GGA-PBEsol gives hexagonal hafnium mononitride [P63mc, hexagonal] a calculated density of 11.00 g/cm³, a ⟨d_NN⟩ of 2.109 Å, a lattice parameter along the a axis of 3.467 Å, a lattice parameter c of 5.586 Å and a minimum nearest-neighbour distance for Hf of 2.109 Å. Experimentally, HfN (cubic, Fm-3m) has a density of 13.94 g/cm³ (theoretical (X-ray) density). PBE+U predicts that monoclinic EuMoB3 [P21/m, monoclinic] has a cell volume per atom of 12.0 Å3/atom. r²SCAN gives rhombohedral ordered Cd0.5Hg0.5S0.5Se0.5 [R3m, rhombohedral] (-0.5% uniaxial strain along [0001]) a lowest zone-center optical phonon frequency (negative if imaginary) of 24.74 cm-1. GGA-PBEsol gives IrCo [R-3m] (+2.4% uniaxial strain along [0001]) an electronic DOS in a window of about ±0.4 eV centered on the Fermi energy of 1.243 states/eV per atom, a largest on-site spin moment of 1.669 μ_B, an E(ε) − E(0) of 10.61 meV atom⁻¹ and a longitudinal stress in uniaxial tension (+) or compression (−) of 11.68 GPa. GGA-PBEsol gives trigonal MgCdZn4O6 [P3m1, trigonal] (+1.5% uniaxial strain along [1-100], other dimensions held) (remark: doubtful: the gap is so narrow that the bands may be inverted) an electron effective mass of 0.14 m_0. MACE-MPA-0 (machine-learned potential) predicts that AuAlTe2 [P-3m1] has a lowest zone-center optical phonon frequency (negative if imaginary) of 32.80 cm-1. GGA-PBE predicts that tetragonal BaAl2HfO6 [P4/mmm, tetragonal] has a calculated density of 7.214 g/cm³, a ⟨d_NN⟩ of 2.011 Å, a lattice parameter along the a axis of 3.775 Å, a lattice parameter c of 7.524 Å and an average distance from the Hf site to its 12 nearest neighbors of 2.530 Å. GGA-PBE predicts that tetragonal LiCuIn2Se4 [I-4, tetragonal] has a cell volume per atom of 26.1 Å3/atom.